According to r²SCAN+rVV10 with HSE06 band edges, Pb (110) deposited on cubic La₂O₃ (110) (remark: this method failed a lab check: a barrier's change between two metals on one substrate) has a φBn of 1.76 eV and a φBp of 3.15 eV.
At the r²SCAN+rVV10 with HSE06 band edges level, Ca (100) deposited on MgO (100) (remark: this method failed a lab check: a barrier's change between two metals on one substrate) shows a φBn of 2.14 eV and a φBp of 4.55 eV.